Calculated properties

- c-indium(III) oxide, In monovacancy, charge +1, spin 1, on the In site with 6 O at a mean 2.19 Å, about C1 symmetry, nucleus: In with 6 O at 2.11 to 2.23 Å, 2.18 Å from the atom with the most spin: HSE (remark: a lower, rearranged state exists; the state is in doubt; the isotropic part lacks core polarization) principal ¹¹⁵In hyperfine coupling constant of smallest magnitude -40.8 MHz, indium-115 hyperfine tensor eigenvalue with the second-largest absolute value -41.9 MHz, principal ¹¹⁵In hyperfine coupling constant of largest magnitude -44.2 MHz
- IGZO (No. 10), Zn monovacancy paired with antisite Ga on the Zn sublattice, Ga and Zn ordered in rows, charge 0, spin 1/2, about Cs symmetry, nucleus: In with 6 O at 2.13 to 2.24 Å, 2.22 Å from the atom with the most spin, mean of 2 alike: HSE (remark: this charge is never the stable one; the isotropic part lacks core polarization) principal ¹¹⁵In hyperfine coupling constant of smallest magnitude -166 MHz, indium-115 hyperfine tensor eigenvalue with the second-largest absolute value -169 MHz, principal ¹¹⁵In hyperfine coupling constant of largest magnitude -170 MHz